Computed values

Crystal, Case, Method, Remark, Result
isolated Mo⁰–Cs⁰ atom pair, "CM-frame energies, classical scattering off the repulsive wall of the lowest electronic state found", scalar-relativistic CCSD(T), "not checked against measurements; less sure, as one determinant describes the pair poorly", transport cross section at 100 eV 5.71 Å²; transport cross section at 300 eV 3.62 Å²; transport cross section at 1000 eV 1.97 Å²; transport cross section at 3000 eV 1.06 Å²
isolated Co⁰–I⁰ atom pair, "CM-frame energies, classical scattering off the repulsive wall of the lowest electronic state found", scalar-relativistic MP2, not checked against measurements, transport cross section at 100 eV 4.33 Å²
isolated Al⁰–Rb⁰ atom pair, "CM-frame energies, classical scattering off the repulsive wall of the lowest electronic state found", scalar-relativistic CCSD(T), not checked against measurements, transport cross section at 100 eV 3.93 Å²; transport cross section at 300 eV 2.12 Å²; transport cross section at 1000 eV 1.02 Å²; transport cross section at 3000 eV 0.466 Å²
isolated Si⁰–Y⁰ atom pair, "CM-frame energies, classical scattering off the repulsive wall of the lowest electronic state found", scalar-relativistic MP2, "not checked against measurements; less sure, as one determinant describes the pair poorly", transport cross section at 100 eV 3.94 Å²; transport cross section at 300 eV 2.27 Å²; transport cross section at 1000 eV 1.07 Å²; transport cross section at 3000 eV 0.506 Å²
isolated Zn⁰–Sn⁰ atom pair, "CM-frame energies, classical scattering off the repulsive wall of the lowest electronic state found", scalar-relativistic LDA, not checked against measurements, transport cross section at 100 eV 4.40 Å²; transport cross section at 300 eV 2.84 Å²; transport cross section at 1000 eV 1.55 Å²; transport cross section at 3000 eV 0.821 Å²
isolated Ge⁰–Ba⁰ atom pair, "CM-frame energies, classical scattering off the repulsive wall of the lowest electronic state found", scalar-relativistic ωB97M-V, not checked against measurements, transport cross section at 100 eV 5.12 Å²; transport cross section at 300 eV 3.13 Å²; transport cross section at 1000 eV 1.72 Å²; transport cross section at 3000 eV 0.901 Å²
isolated Rh⁰–Pb⁰ atom pair, "CM-frame energies, classical scattering off the repulsive wall of the lowest electronic state found", scalar-relativistic LDA, not checked against measurements, transport cross section at 100 eV 5.62 Å²; transport cross section at 300 eV 3.71 Å²; transport cross section at 1000 eV 2.14 Å²; transport cross section at 3000 eV 1.20 Å²
isolated He⁰–Ru⁰ atom pair, "CM-frame energies, classical scattering off the repulsive wall of the lowest electronic state found", scalar-relativistic ωB97M-V, not checked against measurements, transport cross section at 100 eV 1.52 Å²; transport cross section at 300 eV 0.795 Å²; transport cross section at 1000 eV 0.331 Å²; transport cross section at 3000 eV 0.117 Å²
isolated F⁰–Lu⁰ atom pair, "CM-frame energies, classical scattering off the repulsive wall of the lowest electronic state found", scalar-relativistic CCSD(T), not checked against measurements, transport cross section at 100 eV 2.87 Å²; transport cross section at 300 eV 1.78 Å²; transport cross section at 1000 eV 0.947 Å²; transport cross section at 3000 eV 0.468 Å²
isolated Y⁰–Ag⁰ atom pair, "CM-frame energies, classical scattering off the repulsive wall of the lowest electronic state found", scalar-relativistic r²SCAN, not checked against measurements, transport cross section at 100 eV 4.79 Å²; transport cross section at 300 eV 3.08 Å²; transport cross section at 1000 eV 1.78 Å²; transport cross section at 3000 eV 0.941 Å²
isolated Sn⁰–Hf⁰ atom pair, "CM-frame energies, classical scattering off the repulsive wall of the lowest electronic state found", scalar-relativistic PBE0, not checked against measurements, transport cross section at 100 eV 5.54 Å²; transport cross section at 300 eV 3.54 Å²; transport cross section at 1000 eV 2.03 Å²; transport cross section at 3000 eV 1.14 Å²
isolated Ne⁰–Cd⁰ atom pair, "CM-frame energies, classical scattering off the repulsive wall of the lowest electronic state found", scalar-relativistic ωB97M-V, not checked against measurements, transport cross section at 100 eV 3.44 Å²; transport cross section at 300 eV 1.99 Å²; transport cross section at 1000 eV 0.979 Å²; transport cross section at 3000 eV 0.459 Å²
isolated K⁰–Mn⁰ atom pair, "CM-frame energies, classical scattering off the repulsive wall of the lowest electronic state found", scalar-relativistic CCSD(T), "not checked against measurements; less sure, as one determinant describes the pair poorly", transport cross section at 100 eV 3.20 Å²; transport cross section at 300 eV 1.83 Å²; transport cross section at 1000 eV 0.961 Å²; transport cross section at 3000 eV 0.454 Å²
isolated Cl⁰–Pt⁰ atom pair, "CM-frame energies, classical scattering off the repulsive wall of the lowest electronic state found", scalar-relativistic ωB97M-V, not checked against measurements, transport cross section at 100 eV 4.06 Å²; transport cross section at 300 eV 2.60 Å²; transport cross section at 1000 eV 1.43 Å²; transport cross section at 3000 eV 0.737 Å²
isolated Cr⁰–Mo⁰ atom pair, "CM-frame energies, classical scattering off the repulsive wall of the lowest electronic state found", scalar-relativistic r²SCAN, not checked against measurements, transport cross section at 100 eV 3.50 Å²; transport cross section at 300 eV 2.31 Å²; transport cross section at 1000 eV 1.34 Å²; transport cross section at 3000 eV 0.692 Å²
isolated N⁰–Co⁰ atom pair, "CM-frame energies, classical scattering off the repulsive wall of the lowest electronic state found", scalar-relativistic MP2, "not checked against measurements; less sure, as one determinant describes the pair poorly; far from CCSD(T), as second order isn't enough", transport cross section at 1000 eV 0.550 Å²; transport cross section at 3000 eV 0.231 Å²
isolated Si⁰–Au⁰ atom pair, "CM-frame energies, classical scattering off the repulsive wall of the lowest electronic state found", scalar-relativistic Hartree-Fock, not checked against measurements, transport cross section at 100 eV 4.02 Å²; transport cross section at 300 eV 2.53 Å²; transport cross section at 1000 eV 1.33 Å²; transport cross section at 3000 eV 0.672 Å²
isolated N⁰–Os⁰ atom pair, "CM-frame energies, classical scattering off the repulsive wall of the lowest electronic state found", scalar-relativistic ωB97M-V, not checked against measurements, transport cross section at 100 eV 2.61 Å²; transport cross section at 300 eV 1.66 Å²; transport cross section at 1000 eV 0.872 Å²; transport cross section at 3000 eV 0.418 Å²
isolated N⁰–Au⁰ atom pair, "CM-frame energies, classical scattering off the repulsive wall of the lowest electronic state found", scalar-relativistic ωB97M-V, not checked against measurements, transport cross section at 100 eV 2.83 Å²; transport cross section at 300 eV 1.74 Å²; transport cross section at 1000 eV 0.910 Å²; transport cross section at 3000 eV 0.434 Å²
isolated Li⁰–Nb⁰ atom pair, "CM-frame energies, classical scattering off the repulsive wall of the lowest electronic state found", scalar-relativistic LDA, not checked against measurements, transport cross section at 100 eV 1.95 Å²; transport cross section at 300 eV 1.02 Å²; transport cross section at 1000 eV 0.436 Å²; transport cross section at 3000 eV 0.163 Å²
isolated Li⁰–As⁰ atom pair, "CM-frame energies, classical scattering off the repulsive wall of the lowest electronic state found", scalar-relativistic MP2, not checked against measurements, transport cross section at 100 eV 1.69 Å²; transport cross section at 300 eV 0.872 Å²; transport cross section at 1000 eV 0.345 Å²; transport cross section at 3000 eV 0.130 Å²
an isolated pair of neutral Ne and Ca atoms, "lowest electronic state found, classical scattering by the repulsive part of the potential, by centre-of-mass energy", scalar-relativistic PBE0, not checked against measurements, transport cross section at 100 eV 2.61 Å²; transport cross section at 300 eV 1.38 Å²; transport cross section at 1000 eV 0.651 Å²; transport cross section at 3000 eV 0.265 Å²
isolated Se⁰–Hf⁰ atom pair, "CM-frame energies, classical scattering off the repulsive wall of the lowest electronic state found", scalar-relativistic CCSD(T), "not checked against measurements; less sure, as one determinant describes the pair poorly", transport cross section at 100 eV 4.82 Å²; transport cross section at 300 eV 3.05 Å²; transport cross section at 1000 eV 1.71 Å²
isolated Ni⁰–Ta⁰ atom pair, "CM-frame energies, classical scattering off the repulsive wall of the lowest electronic state found", scalar-relativistic ωB97M-V, not checked against measurements, transport cross section at 100 eV 3.96 Å²; transport cross section at 300 eV 2.63 Å²; transport cross section at 1000 eV 1.55 Å²; transport cross section at 3000 eV 0.874 Å²